Calculated properties

lanthanum hexaboride (LaB6) in Pm-3m by LDA → density of states within about 0.2 eV of the Fermi energy 0.126 states/eV per atom, Hill shear modulus 140.9 GPa, E_Hill 338.3 GPa, single-crystal elastic constant C11 506.4 GPa, single-crystal elastic constant C12 29.15 GPa, single-crystal elastic constant C44 97.61 GPa [measured: Young's modulus = 479 GPa (CaB6 type), C11 = 474 GPa (single crystal, 200 K, ultrasonic), C12 = 18 GPa (single crystal, 200 K, ultrasonic), C44 = 90.1 GPa (single crystal, 300 K, sound velocity)]
MoWN2 in P3m1, +5.4% shear strain between [11-20] and [1-100] by rev-vdW-DF2 → density of states within about 0.2 eV of the Fermi energy 0.363 states/eV per atom
InGa in I-4m2 by r²SCAN → density of states within about 0.2 eV of the Fermi energy 0.502 states/eV per atom, mean Fermi speed 13.16 10⁵ m/s
InPd2As in Pmn21 by MS2 → density of states within about 0.2 eV of the Fermi energy 0.280 states/eV per atom
SrScB4C4 in P4/m, -1% uniaxial strain along [110] by PBEsol → density of states within about 0.2 eV of the Fermi energy 0.122 states/eV per atom, energy relative to the unstrained structure 1.396 meV per atom, longitudinal stress in uniaxial tension (+) or compression (−) -4.334 GPa
Ni2PdFe in R3m, -3% uniaxial strain along [0001], other dimensions held by WC → density of states within about 0.2 eV of the Fermi energy 1.228 states/eV per atom, mean Fermi speed 2.535 10⁵ m/s, spin polarisation near the Fermi level -71.50 %, maximum spin magnetic moment on a single atom 2.806 Bohr magnetons
TaSiC2 in R3m by vdW-DF → density of states within about 0.2 eV of the Fermi energy 0.389 states/eV per atom, mean Fermi speed 3.662 10⁵ m/s
Hg3PtSe3Te in P4/mmm, on the lattice of PtPb3Se3Te by PBEsol (remark: doubtful) → density of states within about 0.2 eV of the Fermi energy 0.607 states/eV per atom
NbZrY2 in Pmm2 by PBEsol → density of states within about 0.2 eV of the Fermi energy 1.200 states/eV per atom, mean Fermi speed 2.482 10⁵ m/s
TlCr2 in I4/mmm, -1.5% biaxial strain in the (001) plane by PBEsol → density of states within about 0.2 eV of the Fermi energy 0.920 states/eV per atom, mean Fermi speed 2.954 10⁵ m/s, energy relative to the unstrained structure 2.985 meV per atom, average in-plane stress (σxx + σyy)/2 (tensile > 0) -2.236 GPa
Mn3W3B4 in Amm2 by PW91 → density of states within about 0.2 eV of the Fermi energy 0.486 states/eV per atom, spin polarisation near the Fermi level 10.11 %, maximum spin magnetic moment on a single atom 2.229 Bohr magnetons
Nb2TaCN2 in P3m1, +1% biaxial strain in the (0001) plane by PBE → density of states within about 0.2 eV of the Fermi energy 0.406 states/eV per atom
WTaS3Se in P3m1 by LDA → density of states within about 0.2 eV of the Fermi energy 0.395 states/eV per atom
NbScSe3 in R-3, on the lattice of ScNbTe3 by SCAN (remark: doubtful) → density of states within about 0.2 eV of the Fermi energy 0.717 states/eV per atom
ReWSTe3 in P3m1 by LDA → density of states within about 0.2 eV of the Fermi energy 0.487 states/eV per atom
CaCdZnSb2 in P3m1, +1% biaxial strain in the (0001) plane by PBE → density of states within about 0.2 eV of the Fermi energy 0.047 states/eV per atom, energy relative to the unstrained structure 1.286 meV per atom, average in-plane stress (σxx + σyy)/2 (tensile > 0) 0.776 GPa